DFT results

Al(N(CH3)2)2 surface species on the Al-terminated (110) facet of Al3Ti by r2SCAN+rVV10//rev-vdW-DF2 (remark: the same calculation in rev-vdW-DF2 missed its lab check) => formation energy (against Al(s), CH4(g), NH3(g) and H2(g)) 1.49 eV
Si3Ge in the P-4m2 structure with 1.04% substitution of Si by Ga (3.8×10²⁰ cm⁻³), ordered alloy, periodic array of neutral dopants, site beside 2 Si and 2 Ge, at the undoped r2SCAN lattice, site symmetry mm2, no spin-orbit coupling by TASK on r2SCAN geometries (remark: not checked against measurements; another form is close in energy, and other methods may prefer it) => dopant scattering potential for holes (rms matrix element times cell volume, between states 0.49 Å⁻¹ apart and 0.25 eV from the band edge) 59 eV Å³
Rh interstitial in a-TiB2, relaxed from the largest voids, site-averaged by DFT (r2SCAN) (remark: a learned potential made the glass) => Bader charge of Rh (at rest) -0.48 e, Bader volume of Rh (at rest) 15.8 Å³, magnetic moment of Rh (at rest) 0.0 μB, distance from Rh to its nearest atom (at rest) 2.12 Å
underdense amorphous InGaZnO4 of density 4.75 g/cm³, Zn atom (bonded to 4 O at 1.88 to 2.08 Å), melt-quench model no. 7, without defects by LAK on r2SCAN geometries (remark: such values missed their lab check; a learned potential made the glass) => quadrupole coupling C_Q of ⁶⁷Zn -25.4 MHz
gas-phase dissociative ionization e⁻ + WO2(OMe) → WO2 + OCH3⁺ (rearranged) + 2 e⁻ by ωB97M-V//ωB97X-D3(BJ) (remark: not checked against measurements; spin-contaminated) => thermochemical threshold energy at 0 K 12.03 eV
Si_Hf in an MIM capacitor (monoclinic HfO2(010) dielectric, Mo(110) electrodes, 5.6 extra O/nm²), site in the monoclinic-phase HfO2 film with 7 O bonds, 3.1 Å from the electrode's outermost plane at interface 1, 9.4×10¹³ cm⁻² by DFT (r2SCAN) (remark: one site in one model; includes another atom's leaving its site) => number of Bader electrons that the electrode gains from the defect -0.10, length of the Si atom's shortest bond, to O 1.65 Å, Bader charge of the Si atom 3.29 e
amorphous In-Ga mixed oxide with a molar In-to-Ga ratio of 3:1, In atom (neighbours O at 2.12, 2.13, 2.22, 2.27 and 2.44 Å; H at 1.88 Å; nearest metal In at 3.14 Å; 1.88 Å from the defect) at an O vacancy holding one H (charge +1; as H on metal; the missing O was bonded to 4 In; nearest metals In at 2.0 Å, In at 2.4 Å, In at 2.5 Å, In at 2.6 Å and In at 3.2 Å) by DFT (r2SCAN) (remark: such values missed their lab check, which had only other elements; a learned potential made the glass) => quadrupole coupling C_Q of ¹¹⁵In -251 MHz, field-gradient asymmetry η 0.10
e + ZrO2 → O + ZrO+ + 2e (dissociative ionization, gas phase) by r2SCAN-D4//ωB97X-D3(BJ) (remark: not checked against measurements) => thermochemical threshold energy at 0 K 13.40 eV
gas-phase ion-pair formation e⁻ + GaBr3(thf) → GaBr2(thf)⁺ + Br⁻ + e⁻, thf: tetrahydrofuran by B2GP-PLYP-D3(BJ)//ωB97X-D3(BJ) (remark: not checked against measurements) => thermochemical threshold energy at 0 K 6.77 eV
single F-for-O substitution in an amorphous oxide with cation composition In:Ga:Zn = 3:1:2, O site with original O–In bond lengths of 2.08, 2.16, 2.20 and 2.28 Å, E_F at the CBM, referenced to ½F2 and ½O2 by HISS (remark: a learned potential made the glass; not checked against measurements; one site in one model) => formation energy (charge +1) -0.18 eV, formation energy (charge -1) 0.46 eV
a 3-layer stack of H-MoTe2 in AbA BaB AbA stacking, sites lettered from the bottom, anions in capitals by DFT (LDA) (remark: not checked against measurements) => valence band maximum relative to the vacuum above -4.986 eV, conduction band minimum relative to the vacuum above -4.206 eV
amorphous multicomponent oxide with In, Ga and Zn cations in a mole ratio of 3:2:1, O atom (bonded to 3 In; 2.86 Å from the defect) at an O vacancy (charge +2; the missing O was bonded to 2 In and 1 Ga; nearest metals In at 2.2 Å, Ga at 2.3 Å, In at 2.6 Å, In at 3.0 Å and Ga at 3.4 Å) by LAK on r2SCAN geometries (remark: such values missed their lab check; a learned potential made the glass) => quadrupole coupling C_Q of ¹⁷O 4.86 MHz
Al-terminated θ-CuAl2(110) with one surface Al vacancy per cell, cut with its top layer 1.35 Å above the next (Al) layer, termination variant 1, 163 Å² surface cell by PBEsol + Boltzmann transport (remark: the same calculation in r2SCAN missed its lab check on pure metals) => diffuseness 1 - p of electron scattering (share of drift momentum lost, 0 if specular) 0.590, added resistivity times thickness per surface of a thick film (averaged over current directions) 7.36 μΩ cm nm, added resistivity times thickness per surface of a thick film (current along [001]) 6.17 μΩ cm nm, added resistivity times thickness per surface of a thick film (current along [1-10]) 8.57 μΩ cm nm, diffuse-scattering cross-section per defect 34.7 Å², rise in resistivity times thickness over the clean surface's, scaled to one defect per nm² 4.34 μΩ cm nm
the reaction SiICH3* → CH3* + SiI* on Si-terminated tetragonal MoSi2(112) by optB88-vdW//rev-vdW-DF2 (remark: the same calculation in rev-vdW-DF2 missed its lab check; the surface itself rearranges) => activation barrier from the adsorbed reactant 1.30 eV
amorphous multicomponent oxide with In, Ga and Zn cations in a mole ratio of 3:1:1, O atom (bonded to 1 In and 2 Ga; 3.10 Å from the defect) at an O vacancy holding two H (charge 0; as two H on metals; the missing O was bonded to 3 In and 1 Ga; nearest metals Ga at 1.8 Å, In at 2.3 Å, In at 2.7 Å, In at 2.7 Å and In at 3.4 Å) by DFT (r2SCAN) (remark: not checked against measurements; a learned potential made the glass; with the core hole its sign may differ) => initial-state O 1s binding-energy shift (relative to its element's mean in the defect-free film) 0.04 eV, initial-state O 1s binding-energy shift (relative to the same atom without the defect) -0.16 eV
antipolar Pbca phase of HfO2 with Ca substituted on 3.12% of the cation sites and 1.56% of the O sites vacant for charge compensation, epitaxially strained to the (111) plane of the polar phase at -1% biaxial strain, in its own lowest-energy orientation, single Hf31CaO63 SQS by HSE06 on r2SCAN+rVV10 geometries (remark: not checked against measurements) => calculated band gap (counting any defect levels) 5.5 eV
c-CH(SiCl)CHCHCHCH adsorbed on TiSi(210) with Si termination (cell axes b < c < a) by optB88-vdW//rev-vdW-DF2 (remark: the same calculation in rev-vdW-DF2 missed its lab check) => formation energy (against HCl(g), SiH4(g), CH4(g) and H2(g)) 3.59 eV
e + CHFClI → Cl + CHFI+ + 2e (dissociative ionization, gas phase) by CCSD(T)//ωB97X-D3(BJ) => thermochemical threshold energy at 0 K 11.45 eV
Si0.5Ge0.5(100)-(2×1) surface, each dimer atom capped by one H, etch step (*Ge)2(*SiH)GeH + H2O(g) → (*Ge)(*SiH)GeH(OH) + *GeH (H2O breaking the Ge-Ge back bond), cell area 1.22 nm² by transition-state theory on r2SCAN+rVV10 (remark: this method missed its lab check on barriers; one random arrangement of the alloy) => log10 of the rate of crossing the barrier in s⁻¹ (from the gas at 1 Torr, per free site, 25 °C) -20.5, log10 of the rate of crossing the barrier in s⁻¹ (from the gas at 1 Torr, per free site, 250 °C) -10.7, log10 of the rate of crossing the barrier in s⁻¹ (from the gas at 1 Torr, per free site, 600 °C) -5.3, log10 of the rate constant of crossing the barrier in s⁻¹ (from the adsorbed state, 25 °C) -14.9, log10 of the rate constant of crossing the barrier in s⁻¹ (from the adsorbed state, 250 °C) -3.8
gas-phase dissociation Mo(vinyl)F5 → MoF5 + C2H3 by PBE0-D3(BJ)//ωB97X-D3(BJ) (remark: not checked against measurements) => bond dissociation energy at 0 K 1.35 eV
As2Se3 (amorphous), reaction As-Se + H2O → As-OH + H-Se of one molecule with one As-Se bond, attack at As 3-fold coordinated by Se, leaving Se 2-fold coordinated by As with a 86° bond angle, one 2.4 Å bond chosen for low TS and product energies by PBE0-D3(BJ) on r2SCAN+rVV10 geometries (remark: a learned potential made the glass; the molecule falls apart with next to no barrier) => calculated gap of the cell at Γ (in the product) 2.52 eV
gaseous Rh(OMe)3⁻, anion of: trimethoxorhodium by ωB97M-V//ωB97X-D3(BJ) => ground-state spin multiplicity 2
O vacancy near the interface between amorphous Al2O3 and bixbyite In2O3(001), Al2O3 on top, in bixbyite In2O3, 0.0 Å from interface 1 by DFT (r2SCAN) (remark: one site in one model; the same calculation in HSE06 missed its lab check) => transition level above valence band of bixbyite In2O3 (+2/0) 1.48 eV
the gas-phase protolysis Ga(CH3)3 + CH3OH → Ga(CH3O)(CH3)2 + CH4 by ωB97X-D3(BJ) => Ga-O distance (new bond in the first product) 1.80 Å, Ga-O Mayer bond order (new bond in the first product) 1.02, Hirshfeld charge on the Ga in the first product 0.56 e, H-C distance (new bond in the second product) 1.10 Å, H-C Mayer bond order (new bond in the second product) 1.00
TiC [Fm-3m], Cu interstitial migration by HSE06 on r2SCAN geometries (remark: not checked against measurements; a hybrid on so coarse a k-mesh is unreliable in a metal) => migration barrier (in all three dimensions) 2.11 eV
Si-terminated TaSi2(10-12) with one Ta atom 3.3 Å below the surface replaced by Mg by rev-vdW-DF2 (remark: this method missed its lab check on pure metals) => substitution energy (Mg taken from solid Mg, Ta returned to solid Ta) 2.38 eV, segregation energy (from the like site 4.2 Å deep, negative if this site is favored) -0.37 eV
surface reaction Ti(CH3)Cl3* + AlI2* → Ti(CH3)Cl2* + AlClI2* on the Al-terminated γ-TiAl(110) surface by r2SCAN+rVV10//rev-vdW-DF2 (remark: this method puts whole depositions too far uphill; the energy of spin polarization is rev-vdW-DF2's; the slab's lower magnetic state isn't used) => reaction energy (each species adsorbed separately) 0.45 eV
amorphous Al2O3 with 7.2 OH per nm², reaction O-H* + HfCl4 → O-HfCl3* + HCl at a full inhibitor layer of (dimethylamino)trimethylsilane (bound by SiMe3(NMe2) + H* → SiC3H9* + C2H7N; 2.7 per nm²), 1.11 nm² cell, gas at 10 Pa by transition-state theory on r2SCAN+rVV10 (remark: not checked against measurements; one patch of a glass that a learned potential made; the slab has a lower form; with estimated vibrations) => Arrhenius activation energy of the reaction from the adsorbed state (250 °C) 0.72 eV, log10 of the prefactor of the reaction from the adsorbed state in s⁻¹ (250 °C) 13.1, log10 of the rate constant of the reaction from the adsorbed state in s⁻¹ (250 °C) 6.1, log10 of the reverse rate constant in s⁻¹ (250 °C) 10.2, log10 of the reaction probability per collision (250 °C) -5.1
gas-phase reaction [SnF2]2 → 2 SnF2 by a collision-limit estimate on ωB97M-V//PBE0-D3(BJ) (remark: not checked against measurements) => log10 of an upper bound on the high-pressure rate constant in s⁻¹ (200 °C) 0.6, log10 of an upper bound on the high-pressure rate constant in s⁻¹ (300 °C) 3.7, log10 of an upper bound on the high-pressure rate constant in s⁻¹ (400 °C) 5.8
bare W(110), trichloro(cyclopentadienyl)hafnium adsorbed on a full inhibitor layer of acetylacetone (enol) (bound by Hacac → C5H7O2* + ½ H2; 2.7 per nm²), less one molecule per cell,, 1.48 nm² cell by transition-state theory on rev-vdW-DF2//r2SCAN+rVV10 (remark: not checked against measurements; with estimated vibrations) => Arrhenius activation energy of molecular desorption (250 °C) 2.09 eV, log10 of the rate constant of molecular desorption in s⁻¹ (150 °C) -6.2, log10 of the rate constant of molecular desorption in s⁻¹ (250 °C) -1.4, log10 of the rate constant of molecular desorption in s⁻¹ (350 °C) 1.8
Al [Fm-3m], free-standing 0.8 nm thick (100) film, 4 atomic layers, 300 K, current along [001] by RPBE on rescaled r2SCAN geometries (remark: not checked against measurements) => ballistic conductance per width 16.3 G₀/nm, ballistic conductance per cross-sectional area 1.55 ×10¹⁵ S/m², ratio to the bulk's ballistic conductance per area 1.02, ratio to the bulk's conductivity (at the same constant relaxation time) 0.952
H interstitial near the nitrided SiO2/4H-SiC interface on the polar faces, 1.0 Å into the 4H-SiC from interface 1, the Si face, (0001), of 4H-SiC against nitrided SiO2, bonded to 1 C + 1 Si at charge +1, bonded to 2 Si at charge -1 by hybrid DFT (HSE06) (remark: one site in one model; a metastable level; its depth differs with its charge; this method missed its lab check; includes rebonding) => vertical level above valence band of 4H-SiC (charge -1 to 0) 0.52 eV, relaxation energy after the vertical transition (charge -1 to 0) 1.18 eV, mass-weighted displacement ΔQ between the charge states (0/-1) 5.2 amu^½ Å